DFT results

Compound & Space group & System & Functional & Remark & Work function Φ [eV] & lab value \\
\hline
(11-20) hexagonal V$_{4}$GaGeC$_{2}$ surface & No. 187 & 5.9 Å thick & DFT (r2SCAN) & - & 4.05 & - \\
IrCo4Pt & P-3m1 & (10-10) surface, 9.0 Å film & hybrid DFT (HSE06) & - & 4.59 & - \\
(0 1 0) monoclinic Ba$_{2}$CaIn$_{2}$Sb$_{4}$ surface & No. 12 & 10.2 Å thick & N12 & - & 3.29 & - \\
(1 1 0) tetragonal LaCoPdP$_{2}$ surface & No. 129 & 8.2 Å thick & DFT (LDA) & - & 4.23 & - \\
(11-20) trigonal NbWSi$_{2}$C$_{4}$ surface & No. 156 & 7.8 Å thick & HISS & - & 4.16 & - \\
(1 0 0) tetragonal Pt$_{4}$Ag$_{5}$ surface & No. 139 & 8.5 Å thick & TM & - & 4.63 & - \\
(1 0 0) tetragonal Zr$_{2}$Co$_{2}$Au surface & No. 127 & 3.4 Å thick & DFT (LDA) & - & 3.53 & - \\
(1 0 0) tetragonal ScRhPtSn surface & No. 119 & 8.4 Å thick & DFT-PBEsol & - & 4.08 & - \\
Cu3Ge & Pm-3m & (311) surface, 11.0 Å film & DFT-PBEsol & - & 4.55 & Cu3Ge (ε1 (orthorhombic), Pmmn): work function 4.47 eV (film, epitaxial on c-plane sapphire, twinned, average over surface, KPFM) \\
MgLa3Zn4 & R-3m & (10-10) surface, 5.8 Å film & DFT-PBEsol & - & 3.35 & - \\
Au$_{3}$Ag$_{4}$ & - & (001)-oriented slab, approximately 12 Å thick & DFT (r2SCAN) & - & 4.42 & - \\
(0 1 0) orthorhombic HfNiGe surface & No. 62 & 3.8 Å thick & DFT (r2SCAN) & - & 4.38 & - \\
(1 0 0) tetragonal HfCoPt$_{2}$ surface & No. 139 & 3.9 Å thick & hybrid DFT (HSE06) & doubtful & 4.52 & - \\
Pt$_{4}$S$_{2}$Se$_{3}$Te$_{3}$ & - & Sb-on-Te substitution (site 1 of 3) in a sheet, site fraction 1/6 & SCAN+rVV10 & doubtful & 4.52 & - \\
(1 0 0) monoclinic Fe$_{2}$Pd$_{8}$Sb surface & No. 12 & 20.0 Å thick & DFT-PBEsol & - & 4.51 & - \\
Hf$_{2}$S$_{3}$ & - & (010)-oriented slab, ~11 Å thick, outermost S replaced by Te & hybrid DFT (HSE06) & - & 4.07 & - \\
(0 0 1) orthorhombic Ti$_{5}$C$_{4}$O surface & No. 71 & 15.2 Å thick & hybrid DFT (HSE06) & - & 3.48 & - \\
(1 0 0) orthorhombic SrMg$_{4}$Ga$_{2}$ surface & No. 65 & 9.0 Å thick & hybrid DFT (HSE06) & - & 3.27 & - \\
Nb4VIr5 & P4/mmm & (110) surface, 8.0 Å film & HISS & - & 4.59 & - \\
(10-10) hexagonal SrMgAl$_{4}$ surface & No. 191 & 8.0 Å thick & DFT (r2SCAN) & - & 4.43 & - \\
(0001) rhombohedral Ag$_{4}$CuS$_{2}$ surface & No. 166 & 14.2 Å thick & DFT (LDA) & - & 4.93 & - \\
(1 0 0) tetragonal YNbSi surface & No. 129 & 5.9 Å thick & r2SCAN+D3(BJ) & - & 3.69 & - \\
(1 0 0) tetragonal NbW$_{2}$Mo$_{4}$ surface & No. 107 & 6.3 Å thick & hybrid DFT (HSE06) & doubtful: the cells may differ in a second way, such as a distortion that only some of them made, so their differences needn't come from the stated change & 3.86 & - \\
HfRhAs & Pnma & (010) surface, 7.8 Å film & HSE12s & - & 4.37 & - \\